compound; symmetry; case; method; remark; result; experiment
tetragonal ZrCoPt2; I4/mmm, #139; -; r2SCAN-L; -; calculated band gap 0.00 eV; -
Pt4Au; -; (101) thin film, approx. thickness: 10 Å, orientation: {531} (parent cubic basis); rev-vdW-DF2; -; E_vac − EF 5.50 eV; -
Au4CuGa; -; (010) thin film, film thickness ca. 11 Å, Miller indices {001} referred to the underlying tetragonal lattice; SOGGA; -; density of states N(E) averaged over approximately EF ± 0.2 eV 0.358 states/eV per atom; -
monoclinic Y3Ag3Al8; C2/m, #12; Zn substitutional on Al (Zn_Al) (5-fold site), 1 out of 16; r2SCAN+D3(BJ); -; density of states N(E) averaged over approximately EF ± 0.4 eV 0.287 states/eV per atom; -
monoclinic IrPd3Ge2Si2; Pm, #6; -; HSEsol; -; density of states N(E) averaged over approximately EF ± 0.4 eV 0.190 states/eV per atom; -
Na2BaSiSe4; I-42m; neutral Na vacancy, 32-atom cell, from the pure elements; HSE06; doubtful: it includes the strain energy of another functional's geometry; formation energy 3.31 eV; -
orthorhombic RuNi5(010) surface; Pmmn, #59; 7.5 Å slab; r²SCAN; -; "density of states N(E) averaged over approximately EF ± 0.2 eV 0.940 states/eV per atom; spin polarisation of the electronic states near the Fermi level -52.92 %; largest local spin magnetic moment μ_spin 1.498 Bohr magnetons"; -
monoclinic Mg2HgO3; C2/m, #12; -; rev-vdW-DF2; -; E_f -1.93 eV per atom; -
tetragonal Y5PdAl4(110) surface; P4/mmm, #123; 5.0 Å slab; HSE06; -; density of states N(E) averaged over approximately EF ± 0.2 eV 0.606 states/eV per atom; -
LaScNi2Ga2; P-3m1; -; SG4; -; density of states N(E) averaged over approximately EF ± 0.2 eV 0.897 states/eV per atom; -
orthorhombic FeRuPd2Ni4B4; Amm2, #38; -; r²SCAN; -; "theoretical density 9.042 g/cm³; mean distance to the closest neighbouring atom 2.175 Å; cell parameter a 4.433 Å; b-axis length 7.372 Å; length of lattice vector c 7.280 Å; average distance between Fe and its 15 nearest neighbours 2.575 Å"; -
tetragonal ZrNiGe; P4/nmm, #129; As substitutional on Ge (As_Ge), 1 out of 8; r2SCAN+SOC; -; density of states N(E) averaged over approximately EF ± 0.4 eV 0.518 states/eV per atom; -
trigonal Ga3AlPAs3; P3m1, #156; S substitutional on P (S_P), 1 out of 4; LDA; doubtful; "total spin moment per cell 0.000 Bohr magnetons; largest local spin magnetic moment μ_spin 0.000 Bohr magnetons"; -
cubic PtNiC6N6; Fm-3m, #225; neutral N monovacancy (V_N), 28 atoms/cell; HSE06; -; "calculated maximum bandgap in the neighbourhood of the Fermi energy 2.528 eV; calculated gap between the highest occupied and lowest unoccupied levels 2.528 eV; total spin moment per cell 5 Bohr magnetons; largest local spin magnetic moment μ_spin 1.713 Bohr magnetons"; -
monoclinic HfSn3S7Se; Cm, #8; As substitutional on S (As_S) (site 5 of 7), 1 out of 14; GGA-PBEsol; doubtful: it includes the strain energy of another functional's geometry; substitution energy 1.78 eV; -
orthorhombic CrCo3Rh5; Imm2, #44; -; r²SCAN; -; "theoretical density 10.57 g/cm³; mean distance to the closest neighbouring atom 2.592 Å; cell parameter a 3.658 Å; b-axis length 8.035 Å; length of lattice vector c 7.944 Å; average distance between Rh and its 12 nearest neighbours 2.642 Å"; -
orthorhombic H2HgNCl; Pmma, #51; 2D sheet, 2 ML; LDA; -; E_vac − E_VBM 7.88 eV; -
cubic Ta3NbCo8Al4; Pm-3m, #221; -; GGA-PBEsol; -; "theoretical density 9.881 g/cm³; mean distance to the closest neighbouring atom 2.548 Å; cell parameter a 5.889 Å; average distance between Nb and its 8 nearest neighbours 2.554 Å; average distance between Ta and its 8 nearest neighbours 2.549 Å"; -
trigonal TaFe2Pb3O9; P-3m1, #164; neutral O monovacancy (V_O) (next to 2 Fe), 30 atoms/cell; r²SCAN; -; "mean outward relaxation of the nearest neighbours around the defect 0.165 Å; largest displacement of a host atom 0.330 Å"; -
orthorhombic Mg2Ag5Cu; Pbam, #55; Au substitutional on Mg (Au_Mg), 1 out of 8; r2SCAN+SOC; doubtful: it includes the strain energy of another functional's geometry; substitution energy 0.24 eV; -
trigonal Hf2CN4(10-11) surface; P-3m1, #164; 11.3 Å slab; vdW-DF-C09; -; surface energy γ 1.24 J m-2; -
monoclinic WTiSn2S8; C2/m, #12; neutral S monovacancy (V_S) (next to 2 Sn and 1 Ti), 24 atoms/cell; r²SCAN; -; "mean outward relaxation of the nearest neighbours around the defect 0.224 Å; largest displacement of a host atom 0.415 Å"; -
tetragonal Ti4Ru5Sn; P4/mmm, #123; -; GGA-PBEsol; without LO-TO splitting; highest Γ-point phonon frequency 371 cm-1; -
monoclinic Ba2YB2O6Cl; P21/m, #11; -; GW (G0W0 from r2SCAN); -; "calculated maximum bandgap in the neighbourhood of the Fermi energy 6.087 eV; calculated gap between the highest occupied and lowest unoccupied levels 6.087 eV"; -
orthorhombic Cu5AgZnO8; Immm, #71; -; GAM; doubtful: the cell and its end members may not have kept one structure; E_mix (ref. Cu6ZnO8 and Ag6ZnO8, both Fm-3m) 2.633 meV per atom; -
tetragonal ScRhAu2; P4/mmm, #123; -; HSE06; -; density of states N(E) averaged over approximately EF ± 0.4 eV 0.135 states/eV per atom; -
rhombohedral Al2AsSb(010) surface; R-3m, #166; 9.5 Å slab; HSE06; doubtful; density of states N(E) averaged over approximately EF ± 0.2 eV 0.277 states/eV per atom; -
orthorhombic Ta4Ru3RhGa2Al2; Imm2, #44; -; SevenNet-l3i5 (machine-learned potential); -; E_f -0.45 eV per atom; -
rutile-type ZrO2; P42/mnm; -; G0W0+BSE; -; "EB of the lowest-lying direct exciton 0.495 eV; RI at 589 nm (incl. excitons) 2.170"; ZrO2 (phase not stated): refractive index 2.2 (mean index)
tetragonal CuInGa4Se8; P-42m, #111; As substitutional on Se (As_Se) (next to 1 Cu and 2 Ga), 1 out of 16; r²SCAN; doubtful; "total spin moment per cell 0.331 Bohr magnetons; largest local spin magnetic moment μ_spin 0.118 Bohr magnetons"; -
monoclinic Ni3Si4(010) surface; C2/m, #12; 5.4 Å slab; PET-OMat-S (machine-learned potential); -; surface energy γ 1.63 J m-2; -
hexagonal Sc10As3Se3; P-62m, #189; neutral As-on-Sc antisite (As_Sc) (5-fold site), 32 atoms/cell; r2SCAN+SOC; -; density of states N(E) averaged over approximately EF ± 0.4 eV 0.709 states/eV per atom; -